Computed values

Compound & Symmetry & System & Functional & Result \\
\hline
InGa2Al2Sb5 & Imm2 & +2% biaxial strain in the (100) plane & PBEsol & distance from antimony to the furthest atom in its first coordination sphere 2.822 Å; strain along the (100) plane normal -1.147 % \\
Ni$_3$Sn$_2$Sb$_2$ & No. 12 & -0.5% strain applied along the [001] axis & PBE & distance from antimony to the furthest atom in its first coordination sphere 2.729 Å; mean lateral strain ε$_{lat}$ 0.160 % \\
Ru$_3$Sb$_4$ & No. 12 & +0.75% strain applied along the [010] axis & PBEsol & distance from antimony to the furthest atom in its first coordination sphere 2.799 Å; mean lateral strain ε$_{lat}$ -0.317 % \\
ordered In$_{0.375}$Al$_{0.625}$Sb & No. 8 & under biaxial strain of +1% in the (010) plane & PBEsol & distance from antimony to the furthest atom in its first coordination sphere 2.826 Å; strain along the (010) plane normal -0.644 % \\
GaAl$_2$AsSb$_2$ & No. 44 & under 6 GPa pressure & PBEsol & distance from antimony to the furthest atom in its first coordination sphere 2.596 Å; (V − V$_0$)/V$_0$ -8.219 % \\
Ag3Sb & Pmmn & - & PBE & distance from antimony to the furthest atom in its first coordination sphere 3.142 Å \\
BiSb$_3$SeTe$_5$ & No. 8 & under biaxial strain of +1.2% in the (100) plane & PBE+D3(BJ) & distance from antimony to the furthest atom in its first coordination sphere 3.216 Å; strain along the (100) plane normal -1.297 % \\
Al8As7Sb & Pm & -1% biaxial strain in the (001) plane & PBEsol & distance from antimony to the furthest atom in its first coordination sphere 2.630 Å; strain along the (001) plane normal 0.848 % \\
diantimony trisulfide (Sb$_2$S$_3$) & No. 12 & under biaxial strain of -3% in the (001) plane & PBE+D3(BJ) & distance from antimony to the furthest atom in its first coordination sphere 2.851 Å; strain along the (001) plane normal 4.139 % \\
NiAg11Sn3Sb & Pm & -1% biaxial strain in the (100) plane & r2SCAN & distance from antimony to the furthest atom in its first coordination sphere 3.328 Å; strain along the (100) plane normal 1.530 % \\
LiSbO2 & Pmma & +3% biaxial strain in the (001) plane & PBE & distance from antimony to the furthest atom in its first coordination sphere 2.264 Å; strain along the (001) plane normal -2.566 % \\
In$_4$GaAs$_3$Sb$_2$ & No. 8 & under biaxial strain of -0.8% in the (010) plane & PBEsol & distance from antimony to the furthest atom in its first coordination sphere 2.803 Å; strain along the (010) plane normal 0.581 % \\
In$_2$Al$_2$AsSb$_3$ & No. 44 & - & r2SCAN & distance from antimony to the furthest atom in its first coordination sphere 3.040 Å \\
SbAs7 & Pm & +1.5% biaxial strain in the (100) plane & PBE+D3(BJ) & distance from antimony to the furthest atom in its first coordination sphere 2.700 Å; strain along the (100) plane normal -1.334 % \\
SbBN$_2$ & No. 12 & under biaxial strain of +1.2% in the (100) plane & rVV10 & distance from antimony to the furthest atom in its first coordination sphere 2.133 Å; strain along the (100) plane normal -0.833 % \\
Bi$_2$SbGaTe$_6$ & No. 8 & under biaxial strain of -1.5% in the (100) plane & rev-vdW-DF2 & distance from antimony to the furthest atom in its first coordination sphere 3.314 Å; strain along the (100) plane normal 1.821 % \\